First-principles data

compound & space group & case & functional & result \\
\hline
C2 Mo1 W1 & P6̄m2, No. 187 & cell parameters taken from NbMoC₂ & DFT (PBEsol) & Debye temperature from elastic constants 681.4 K \\
Mn3Ge & P63/mmc & +0.8% uniaxial strain along [1-100] & SevenNet-0 (machine-learned potential) & average volume per atom 12 Å^3/atom \\